With PBE+D3(BJ), we obtain for Re1 S1 Te1 in P-6m2 (external pressure of 6 GPa) a ΔV/V of -9.161 %.
Calculations on S3 Se1 Ti1 W1 in P3m1 (external pressure of 1.5 GPa) with rev-vdW-DF2 yield a ΔV/V of -3.094 %.
With DFT-PBEsol, we obtain for In1 O3 Sc1 in P63/mmc (external pressure of 4.5 GPa) a ΔV/V of -2.557 %.
With DFT-r2SCAN, we obtain for ordered Cs0.5Li0.5AuCl3 in I-4m2 (external pressure of 1.5 GPa) a ΔV/V of -6.479 %.
With rVV10, we obtain for Au2 Bi2 Cl2 N1 P1 in R3m (external pressure of 1.5 GPa) a ΔV/V of -3.502 %.
With DFT-PBEsol, we obtain for In3Ga2P3As2 in R3m (at 2 GPa) a ΔV/V of -2.778 %.
With DFT-PBE, we obtain for C1 Mo2 N1 Ti4 in P-3m1 (external pressure of 2 GPa) a ΔV/V of -1.049 %.
Calculations on FeO in I-4m2 (at 3 GPa) with DFT (LDA) (remark: doubtful) yield a ΔV/V of -2.509 %.
Calculations on Na2 O4 Pb1 Sn1 in P-6m2 (external pressure of 2.5 GPa) with DFT-PBE yield a ΔV/V of -3.731 %.
Calculations on As1 N1 Pb1 Zr1 in P3m1 (external pressure of 4 GPa) with rev-vdW-DF2 yield a ΔV/V of -5.255 %.
Calculations on C1 Si3 in P3m1 (external pressure of 1.5 GPa) with DFT-PBEsol yield a ΔV/V of -1.947 %.
Calculations on La1 Ta1 Te1 in P4/nmm (external pressure of 8 GPa) with DFT-PBE yield a ΔV/V of -11.35 %.
Calculations on Al1 Fe1 La2 O6 in P4/mmm (external pressure of 5 GPa) with DFT-PBE yield a ΔV/V of -2.449 %.
With DFT-PBE, we obtain for Ag1 F1 O1 Sr1 in P4/nmm (external pressure of 4 GPa) a ΔV/V of -4.926 %.
With DFT-r2SCAN, we obtain for La1 O3 Sc1 in P3m1 (external pressure of 8 GPa) a ΔV/V of -5.529 %.
Calculations on C1 Si2 Sn1 in R3m (external pressure of 2 GPa) with rev-vdW-DF2 yield a ΔV/V of -3.064 %.
Calculations on tetragonal Ruddlesden-Popper Sr3Hf2O7 in I4/mmm (external pressure of 7.5 GPa) with DFT-PBE yield a ΔV/V of -4.826 %.
With DFT-PBEsol, we obtain for 15R-ZnS in R3m (at 6 GPa) a ΔV/V of -6.387 %.
With DFT-PBEsol, we obtain for La1 Rh3 in R-3m (external pressure of 12 GPa) a ΔV/V of -6.009 %.
Calculations on HfZr2TiO8 in P-4m2 (at 4 GPa) with DFT-PBE yield a ΔV/V of -2.397 %.
With DFT-PBEsol, we obtain for GeSi5N8 in I-4 (at 8 GPa) a ΔV/V of -2.986 %.
With DFT-r2SCAN, we obtain for Ag in R-3m (at 4 GPa) a ΔV/V of -3.437 %.
With DFT-PBEsol, we obtain for LiNbNCl in P-6m2 (at 12 GPa) a ΔV/V of -11.82 %.
Calculations on ordered LiCl0.8Br0.2 in I4/mmm (external pressure of 4 GPa) with DFT-PBEsol yield a ΔV/V of -9.270 %.